Simulation summary

| Compound | Space group | System | Functional | Calculated direct gap Eg,dir [eV] |
|---|---|---|---|---|
| BiInSe₃ | Pnma | (100) surface, thickness t = 14.7 Å | DFT (PBEsol) | 1.077 |